DFT results

Q: What does DFT (r2SCAN) give for WNF [No. 143]?
A: The ΔEf is -1.42 eV per atom.

Q: What does DFT (r2SCAN) give for Mg4Mn3Ga3 [Pmna]?
A: The magnetization M is 0.00 μB/atom.

Q: What does spin-polarised G0W0 from r2SCAN give for Mg5Ni2O8 [Immm] (start: r²SCAN)?
A: The lowest empty d level relative to the conduction band minimum (G0W0 on top of r²SCAN) is 0.00 eV.

Task: estimate the DFT (r2SCAN) result for MnPdGe2 [No. 10].
Answer: volume 16.3 Å³ per atom